Calculated properties

DFT-r2SCAN gives a LuCu$_2$(001) slab (space group No. 74) (outermost layer Lu, subsurface 2 Cu) a direction-averaged surface stress (tensile positive) of 1.3 N/m.
r2SCAN+rVV10 gives the (10-1) surface of Sb3AsSe6 (space group P21/m) (ending in Se over Sb) a direction-averaged surface stress (tensile positive) of 0.1 N/m.
DFT-r2SCAN predicts that a B19 TiPt(001) slab (space group No. 51) (outermost layer Ti, subsurface Pt) has a direction-averaged surface stress (tensile positive) of 1.5 N/m.
DFT-r2SCAN predicts that the (001) surface of La5Cu4As4O4Cl2 (space group I4/mmm) (ending in Cl over La) has a direction-averaged surface stress (tensile positive) of 1.3 N/m.
DFT-r2SCAN gives a LaZnPO(100) slab (space group No. 129) (outermost layer LaZnPO, subsurface LaZnPO) a direction-averaged surface stress (tensile positive) of 0.3 N/m.
DFT-r2SCAN predicts that the (0001) surface of WCoP2 (space group P63/mmc) (ending in half a plane of Co over P) has a direction-averaged surface stress (tensile positive) of 3.2 N/m.
r2SCAN+rVV10 gives a KZnAs(11$\bar{2}$4) slab (space group No. 194) (outermost layer KZnAs, subsurface KZnAs) a direction-averaged surface stress (tensile positive) of 0.2 N/m.
DFT-r2SCAN gives an Y$_3$Pd(010) slab (space group No. 62) (outermost layer Y, subsurface YPd) a direction-averaged surface stress (tensile positive) of 0.4 N/m.
DFT-r2SCAN predicts that an YbPb(001) slab (space group No. 123) (outermost layer a half layer of Yb, subsurface Pb) has a direction-averaged surface stress (tensile positive) of -0.4 N/m.
DFT-r2SCAN predicts that an Y$_2$Ni$_2$Ga(001) slab (space group No. 71) (outermost layer Y, subsurface Ni$_2$Ga) has a direction-averaged surface stress (tensile positive) of 3.1 N/m.
DFT-r2SCAN predicts that the (001) surface of RbSbBrF3 (space group P-1) (ending in Br over Sb) has a direction-averaged surface stress (tensile positive) of 0.1 N/m.
DFT-r2SCAN predicts that a face-centered cubic Pt(110) slab (outermost layer a half layer of Pt, subsurface Pt) has a direction-averaged surface stress (tensile positive) of 4.0 N/m.
DFT-r2SCAN gives a ScPd$_2$Zn$_2$(100) slab (space group No. 12) (outermost layer a half layer of Sc, subsurface Pd) a direction-averaged surface stress (tensile positive) of 0.9 N/m.
DFT-r2SCAN predicts that the (110) surface of HfTi4Bi4 (space group I4/m) (ending in Bi over Ti) has a direction-averaged surface stress (tensile positive) of 0.0 N/m.
DFT-r2SCAN predicts that an orthorhombic perovskite CaIrO$_3$(100) slab (outermost layer 2 O, subsurface Ca) has a direction-averaged surface stress (tensile positive) of 2.2 N/m.
r2SCAN+U gives a MnOF(100) slab (space group No. 12) (outermost layer F, subsurface Mn$_2$O$_2$) a direction-averaged surface stress (tensile positive) of 0.2 N/m.
DFT-r2SCAN gives a Pr$_2$Ni$_2$Sn(101) slab (space group No. 71) (outermost layer a half layer of Ni, subsurface Pr) a direction-averaged surface stress (tensile positive) of 0.7 N/m.
DFT-r2SCAN gives the (10-11) surface of Y4RhZn2Al (space group R-3m) (ending in half a plane of Al over Y) a direction-averaged surface stress (tensile positive) of 1.0 N/m.
DFT-r2SCAN gives a Hf$_3$Zr$_3$GaSb$_2$(10$\bar{1}$0) slab (space group No. 189) (outermost layer Zr, subsurface Sb) a direction-averaged surface stress (tensile positive) of 0.7 N/m.
DFT-r2SCAN gives a Cu$_2$BeGeS$_4$(101) slab (space group No. 121) (outermost layer a half layer of Be, subsurface S) a direction-averaged surface stress (tensile positive) of -1.0 N/m.
DFT-r2SCAN predicts that a Fe3C-type Pt$_3$Si(011) slab (outermost layer Pt, subsurface PtSi) has a direction-averaged surface stress (tensile positive) of 3.7 N/m.
DFT-r2SCAN predicts that the (010) surface of Sc5Se7 (space group C2/m) (ending in Sc5Se7 over Sc5Se7) has a direction-averaged surface stress (tensile positive) of 0.7 N/m.
DFT-r2SCAN predicts that the (110) surface of BaCa(O2)2 (space group P-1) (ending in O over O and BaCa) has a direction-averaged surface stress (tensile positive) of 0.5 N/m.
DFT-r2SCAN predicts that a RbCuCl$_3$(110) slab (space group No. 15) (outermost layer RbCl, subsurface Rb) has a direction-averaged surface stress (tensile positive) of 0.1 N/m.